Calculated properties

a shorted capacitor of wurtzite Al0.67Sc0.33N (0001) between IrO2-ended SrIrO3(001) electrodes, 8 cation planes thick, ordered alloy with zigzag chains of the rarer cation, cubic perovskite SrIrO3 strained to fit the film, single domain, polarity named as it started, at the interface that the polarization points away from by r²SCAN+rVV10 (remark: not checked against measurements; the electrode is strained by up to 5.1%; the film didn't stay uniform, so its phase and any polarization are only the starting ones; an electrode reconstructed; an interface reacted; the film reconstructed here) → areal density of contacts from the film's N to the electrode's Sr 1.2 per nm², shortest length of contacts from the film's N to the electrode's Sr 2.54 Å, mean length of contacts from the film's N to the electrode's Sr 2.54 Å, areal density of contacts from the film's Sc to the electrode's Ir 10.9 per nm², shortest length of contacts from the film's Sc to the electrode's Ir 2.78 Å, mean length of contacts from the film's Sc to the electrode's Ir 3.12 Å